Calculated properties

- hydroxylated monoclinic HfO2(001), with 7.6 bridging OH per nm², recoil ejection of H from the surface, kick along the outward normal to the H atom, which has 1 H-O bond to the surface and is outermost, 1.06 nm² cell at 0 K: r²SCAN H–O bond length to the surface before the recoil 0.96 Å, q(H) of the kicked atom (Bader partitioning, before recoil) 0.66 e, mean partial charge from Bader analysis on the oxygen attached to it before momentum transfer -1.33 e